Computed values

| Crystal | Symmetry | Theory | States at the Fermi level [per eV per atom] |
|---|---|---|---|
| B2 ScAl | No. 221 | DFT (r2SCAN) | 0.36 |
| ScPtGa₅ | No. 123 | DFT (r2SCAN) | 0.33 |
| Zr₃Co₄Ga₂ | No. 12 | DFT (r2SCAN) | 0.67 |
| LaMg₂In₂ | No. 129 | DFT (r2SCAN) | 0.36 |
| NiRu₃Rh₂ | No. 2 | DFT (r2SCAN) | 1.10 |
| BaCaPt2Sn4 | Amm2 | DFT (r2SCAN) | 0.34 |
| GdMgNi4 | F-43m | DFT (r2SCAN) | 0.51 |
| Sr₈CoMn₂N₈ | No. 12 | DFT (r2SCAN) | 0.22 |
| La2MgAl2 | Cmmm | DFT (r2SCAN) | 1.09 |
| Rh₃Ir₂ | No. 11 | DFT (r2SCAN) | 1.10 |
| Rh₄Ir₅Pt | No. 12 | DFT (r2SCAN) | 1.05 |
| La2YZnTe5 | Cmc21 | r²SCAN+rVV10 | 0.24 |
| Zr3N2 | R-3m | DFT (r2SCAN) | 0.40 |
| EuRh2As2 | I4/mmm | DFT (r2SCAN) | 0.52 |
| V6Mo3Ru | P21/m | DFT (r2SCAN) | 0.61 |
| Ba4GaSi3 | Pmm2 | DFT (r2SCAN) | 0.36 |
| rock-salt CeP | - | r²SCAN+rVV10 | 1.22 |
| La2Pd3Cu2 | Cmcm | DFT (r2SCAN) | 0.41 |
| Ni₃Cu | No. 62 | DFT (r2SCAN) | 0.98 |
| Mg₆Rh₅Ga | No. 71 | DFT (r2SCAN) | 0.26 |
| ZrPd₉Ga₂ | No. 123 | DFT (r2SCAN) | 0.54 |
| Y₈NiSe₄S₃ | No. 166 | DFT (r2SCAN) | 0.33 |
| CaYGa | No. 194 | DFT (r2SCAN) | 0.12 |
| Y₃RuCu | No. 59 | DFT (r2SCAN) | 0.89 |
| CaAu₂Ga₆ | No. 123 | DFT (r2SCAN) | 0.41 |
| Cu₄Ag₂Au₅ | No. 12 | DFT (r2SCAN) | 0.26 |
| Zr₄Nb₂C₃Bi₃ | No. 15 | DFT (r2SCAN) | 0.51 |
| Sr₂Pt₄CuAl₃ | No. 115 | DFT (r2SCAN) | 0.40 |
| MnZnSn₄ | No. 140 | DFT (r2SCAN) | 0.48 |
| Ag₂AuZn₅ | No. 139 | DFT (r2SCAN) | 0.23 |
| Sr₃Ir₃Si₂ | No. 62 | DFT (r2SCAN) | 0.43 |
| BaZnBi₃ | No. 31 | r²SCAN+rVV10 | 0.34 |